Q: What does PBEsol+DMFT give for As2 Ba1 Co6 (P4/mmm, No. 123) ((001)-plane biaxial strain: +2.4%, cell clamped out of plane)?
A: The largest lasting moment of a d shell in the paramagnet is 1.206 μB, the largest instantaneous moment of a d shell is 1.703 μB and the mass enhancement of the quasiparticles is 2.717.

Task: estimate the DFT-PBEsol result for Ge1 Lu1 Zn1 (P63/mmc, No. 194).
Answer: lowest optical phonon at the zone centre (negative if imaginary) 58.20 cm⁻¹